Co5Cu2 [Immm] was studied in EAM (force field), where its atomic volume equals 11.3 Å^3/atom.
Nb2GaSn3 [Fdd2] was studied in PET-MAD-S 1.6 (machine-learned potential), where its wavenumber of the lowest-lying optical phonon at the Brillouin zone centre (negative if imaginary) equals 33.87 cm⁻¹.
Ag4Pb [R-3m] was studied in r²SCAN, where its wavenumber of the lowest-lying optical phonon at the Brillouin zone centre (negative if imaginary) equals 24.33 cm⁻¹.
Within HSE, ZrCr3Al2C2 [P3m1] is found to have a near-Fermi-level density of states (DOS, window half-width ≈ 0.2 eV) of 0.253 states/eV per atom, a Hill-averaged shear modulus G_H of 137.0 GPa, a VRH Young's modulus of 330.9 GPa, a second-order elastic constant C11 of 361.4 GPa, a second-order elastic constant C12 of 86.29 GPa and a second-order elastic constant C13 of 119.0 GPa.
Within r²SCAN, tetragonal TiAu4 [I4/m] (+3% uniaxial strain along [110]) is found to have a near-Fermi-level density of states (DOS, window half-width ≈ 0.2 eV) of 0.565 states/eV per atom, a strain energy E_s of 3.394 meV/atom and a uniaxial stress (tension positive) of 1.959 GPa.
Within GGA-PBEsol, rhombohedral Sc2Rh4ZnAl [R-3m] (on the lattice of Sc2Rh4ZnSn) is found to have a calculated E_gap of 0.00 eV.
Within TM, BaMg2LaFe [P4/mmm] (+2% biaxial strain in the (001) plane) is found to have a near-Fermi-level density of states (DOS, window half-width ≈ 0.2 eV) of 0.917 states/eV per atom, a strain energy E_s of 4.746 meV/atom and an average of the two in-plane principal stresses (tension taken as positive) of 1.321 GPa.
namansilite (NaMnSi2O6) (no spin) was studied in BLYP, where its calculated E_gap equals 0.00 eV.
Ag2CdSTe [P3m1] was studied in r²SCAN, where its second-order elastic constant C11 equals 65.87 GPa, its second-order elastic constant C12 equals 62.08 GPa, its second-order elastic constant C13 equals 42.72 GPa, its second-order elastic constant C33 equals 73.56 GPa and its second-order elastic constant C44 equals 3.66 GPa.
tetragonal Ta2AuAl [I4/mmm] was studied in PET-MAD-S 1.6 (machine-learned potential), where its atomic volume equals 16.6 Å^3/atom.
tetragonal LaCoGa6 [P4/mmm] was studied in HSE03, where its calculated E_gap equals 0.00 eV.
monoclinic C4H7BrINTe2 [Cc] (at 6 GPa) was studied in r2SCAN+D4, where its atomic volume equals 12.6 Å^3/atom.
Within v2-sregTM, Ta2Te3 [C2/m] is found to have a near-Fermi-level density of states (DOS, window half-width ≈ 0.2 eV) of 0.369 states/eV per atom.
CoPt3Ni4 [Imm2] (+2% biaxial strain in the (100) plane, other dimensions held) was studied in GGA-PBEsol, where its magnetic moment equals 0.74 μB/atom.
chalcopyrite-type CuPN2 (+2.4% biaxial strain in the (001) plane) was studied in LDA, where its calculated E_gap equals 1.72 eV.
Within mBEEF, triclinic C22H24S2 [P-1] (remark: doubtful: the result may owe much to the strain of another method's geometry) is found to have a reciprocal of the direction-averaged inverse hole effective mass of 4.381 m0.
rhombohedral Ca3Co2O6 [R-3c] was studied in r²SCAN, where its formation energy per atom equals -2.39 eV atom⁻¹.
tetragonal Ca2Ag5Al2 [P4/mmm] was studied in LDA (remark: without LO-TO splitting), where its top zone-centre optical mode equals 349 cm⁻¹.
Within MS0, MoCo2Ti [I4/mmm] (at 5 GPa) is found to have a near-Fermi-level density of states (DOS, window half-width ≈ 0.2 eV) of 1.092 states/eV per atom and a ⟨v_F⟩ of 3.425 10⁵ m/s.
Sr4Al5Sn [Amm2] was studied in r²SCAN, where its formation energy per atom equals -0.35 eV atom⁻¹.
Si2HCl5 [P21/c] (at 1.5 GPa) was studied in r2SCAN+D3(BJ)-ATM, where its atomic volume equals 23.1 Å^3/atom.
Within PBEsol+DMFT, rhombohedral Ba2LaRuO6 [R-3] (+2% uniaxial strain along [0001]) is found to have a largest local d moment surviving at long times in the paramagnet of 2.395 μB and a max. instantaneous d moment of 2.707 μB.
tetragonal TeO2Cl2 [P4/mmm] was studied in HSE06+D3(BJ), where its calculated E_g (direct) equals 1.688 eV.
Within rVV10, monoclinic C8H7Cl4N2O2 [P21/m] (at 3 GPa) (remark: without LO-TO splitting) is found to have a top zone-centre optical mode of 3425 cm⁻¹.